intermetallic Nb$_3$Cr$_8$Zn (P3m1) was studied in PET-OMat-S (machine-learned potential) (remark: without LO-TO splitting), where its highest optical phonon frequency at Γ equals 368 1/cm.

Al2B4As3PSb2 (Cm) (+1.5% uniaxial strain along [010]) was studied in r2SCANh+SOC, where its calculated E$_g$ equals 1.02 eV.

ScTiSnN (P-3m1) was studied in DFT (PBEsol), where its E$_f$ equals -1.32 eV/atom.

La$_2$Ni$_4$Sb$_2$CN (C2/m) (under uniaxial strain of -0.75% in the [010] direction) was studied in r2SCAN meta-GGA, where its longest N–X distance (X = first-shell neighbor) equals 1.913 Å and its mean transverse strain ε$_{trans}$ equals 0.260 %.

Ag2CoAl3 (P3m1) was studied in r2SCAN meta-GGA, where its magnetic moment per atom equals 0.24 μB per atom.

Within vdW-DF2, silicon tetrafluoride (I-43m) is found to have a calculated direct band gap of 8.063 eV.

Within r2SCAN meta-GGA, the lead ruthenium tantalum oxide Pb$_2$RuTaO$_6$ (P4/mmm) is found to have a magnetic moment per atom of 0.10 μB per atom.

Within PET-OMat-S (machine-learned potential), ScIrAl (P-62m) (remark: doubtful: it relaxed to a cell whose proportions differ from the given one's by over 8%) is found to have an elastic tensor component C$_{44}$ of 46.19 GPa, a ν$_H$ of 0.413, a polycrystalline longitudinal elastic wave velocity v$_l$ of 4.445 km s⁻¹, a transverse sound velocity v$_t$ of the polycrystalline aggregate of 1.708 km s⁻¹ and a θ$_D$ from elastic constants of 223.0 K.

intermetallic PdNiIn$_2$Bi (P3m1) was studied in DFT (PBEsol), where its E$_f$ equals -0.18 eV/atom.

Within DFT (PBEsol), B$_3$AlP$_3$As (Pmm2) is found to have a density of states within about 0.2 eV of the Fermi energy of 0.103 states/eV per atom, a Voigt–Reuss–Hill shear modulus of 82.81 GPa, a Young's modulus (Voigt–Reuss–Hill average) of 205.2 GPa, a ν$_H$ of 0.239, an empirical Vickers hardness estimate of 12.51 GPa and a polycrystalline longitudinal elastic wave velocity v$_l$ of 8.454 km s⁻¹.

NbNiNO (P4/nmm) was studied in HSE06 hybrid DFT (remark: without LO-TO splitting), where its highest optical phonon frequency at Γ equals 739 1/cm.

Ag5Cu3 (P2/m) was studied in DFT (PBEsol), where its E$_f$ equals 0.07 eV/atom.